DFT (r2SCAN) gives Mg2ZnTe3O12 [P-31m] a magnetization M of 0.00 Bohr magnetons per atom.
DFT (r2SCAN) predicts that Hf3Si21N32 [P-6] has a magnetization M of 0.00 Bohr magnetons per atom.
r²SCAN+rVV10 predicts that MgCd2BeS4 [Pc] has a magnetization M of 0.00 Bohr magnetons per atom.
DFT (r2SCAN) predicts that CaPt2Al [Cmcm] has a magnetization M of 0.00 Bohr magnetons per atom.
r²SCAN+rVV10 gives Ba6Mg2Bi [P-62m] (remark: the magnetic order is undecided) a magnetization M of 0.00 Bohr magnetons per atom.
DFT (PBEsol) predicts that Li18BeZn5P3 [P31m] has a magnetization M of 0.00 Bohr magnetons per atom.
DFT (r2SCAN) gives BaSiP2 [C2/c] a magnetization M of 0.00 Bohr magnetons per atom.
DFT (r2SCAN) predicts that Ba5Ge3 [I4/mcm] has a magnetization M of 0.00 Bohr magnetons per atom.